With r²SCAN+DMFT at 600 K, paramagnetic, with an assumed rate for phonons, we obtain for Ta2TiO6 (P-1) (remark: with mostly assumed scattering) a DMFT resistivity at 600 K of 762 μΩ cm.
With r²SCAN+rVV10, we obtain for the (100) surface of Sr3CaN2Cl2 (Cm) a specific surface energy of 0.71 J/m^2.
With r²SCAN+rVV10, we obtain for Zn5Se4S(132) surface (I-4) a specific surface energy of 0.58 J/m^2.
With DD-RSH-CAM with spin-orbit coupling, we obtain for Mg3Cs2Te4 (Ibam) a theoretical Eg of 3.91 eV.